Crystal  Symmetry  Functional  Remark  Result
N2 Nb1 Ti3  Imma  PBEsol  -  formation energy from the elements -1.4 eV atom⁻¹
Hg1 Mg5 Se4 Te2  P3m1  PET-OMat-S (machine-learned potential)  -  bulk elastic modulus 40 GPa
Ta4 V1 W1  Pmma  HSE06  -  density of electronic states g(E) within roughly 0.4 eV on either side of the Fermi level 0.974 states/eV per atom
Ba2 Nb1 O6 Y1  Fm-3m  TPSS  doubtful  directional harmonic mean hole mass ⟨1/mh*⟩⁻¹ 1.433 m_e